Simulation summary

Formula	System	Theory	Remark	Result
gas-phase reaction [Lu(OH)3]2 → 2 Lu(OH)3	-	CCSD(T)//PBE0-D3(BJ)	not checked against measurements	dissociation enthalpy at 298 K 298.0 kJ/mol
substitutional C on the Si site at the Si-terminated CoSi2(111)/β-Si3N4(0001) coincidence interface	areal solute density 1/0.49 nm⁻², commensurate 4:1 surface cells, θ = 0°, ε(Si3N4) = -1.2%, -1.2%	r²SCAN	not checked against measurements; an idealized interface, with no sites tried inside the Si3N4; the fracture surfaces are metastable	free-surface segregation energy from a substitutional site in bulk CoSi2 (negative if bound) (solute on the CoSi2 fracture surface) -0.65 eV
gaseous W(O)H2⁻	doublet, anion of: dihydridooxotungsten	ωB97X-D3(BJ)	a ground state's spin is unsure	zero-point energy 0.380 eV
molybdenum atom replacing aluminum at the Σ3 [1-10](111) symmetric tilt grain boundary in RuAl of CsCl type	solute concentration at the boundary of 1 atom/0.62 nm²	RPBE	not checked against measurements	segregation energy from a substitutional site in bulk RuAl (negative if bound) (most stable site) 0.44 eV
amorphous SiOCN with 11% H (modelled as Si40O40N18C10H14)	reaction Si-N + H2 → Si-H + H-N of one molecule with one Si-N bond, at one 1.73 Å bond picked for a low transition state, with the attacked Si bonded to 2 O, 1 N and 1 C, and the leaving N to 3 Si at angles of 107° and 135° to the bond	r2SCAN on r2SCAN+rVV10 geometries	not checked against measurements; the glass is a bond-switching model	energy of the molecule beside the bond before it reacts (relative to the free gas and the empty glass) -0.04 eV
trimethylaluminum (TMA) adsorbed on clean TiC(100)	coverage 0.82 × 10¹⁴ cm⁻², molecular state	r2SCAN+rVV10	-	shortest bond from adsorbate C to surface Ti 2.60 Å; shortest bond from adsorbate Al to surface C 2.07 Å; largest change in Al-C bond length on adsorption 0.064 Å
OH-terminated m-HfO2(-111) (terminal OH: 2.3 nm⁻², bridging OH: 2.3 nm⁻²)	C atom (bonded to 3 F and C; one of 2 alike) of intact adsorbed hexafluoroacetylacetone (enol), 0.76 nm⁻² coverage	r2SCAN ΔSCF on r2SCAN+rVV10 geometries	not checked against measurements; at best metastable, as a reacted form is lower; a bond of the surface opens	core-level C 1s binding-energy shift (relative to C bonded to 3 F and C in gaseous Hhfac, 1.34, 1.34, 1.34 and 1.52 Å from its heavy neighbours) -1.60 eV; initial-state part of the C 1s shift (relative to C bonded to 3 F and C in gaseous Hhfac, 1.34, 1.34, 1.34 and 1.52 Å from its heavy neighbours) -0.34 eV; final-state (screening) part of the C 1s shift (relative to C bonded to 3 F and C in gaseous Hhfac, 1.34, 1.34, 1.34 and 1.52 Å from its heavy neighbours) -1.26 eV
F⁻-induced Ge–Si bond scission in the SiGe model cluster Ge(SiH3)(OH)2-SiH3 in water	microsolvated by 6 additional H2O, c(etchant) = 1 mol/L, direct path without an adduct	ωB97M-V/C-PCM//B3LYP-D4	this method missed its lab check	Gibbs energy of the reactant complex relative to the separated reactants (25 °C) 4.3 kJ/mol; Gibbs energy of the first transition state relative to the separated reactants (Ge-F forms and Ge-Si breaks, 25 °C) 117.0 kJ/mol; Gibbs energy of the intermediate relative to the separated reactants (with the bond broken and a new group on the center, 25 °C) 104.2 kJ/mol; Gibbs energy of the second transition state relative to the separated reactants (H transfer, 25 °C) 106.0 kJ/mol; Gibbs energy of the product complex relative to the separated reactants (25 °C) 11.4 kJ/mol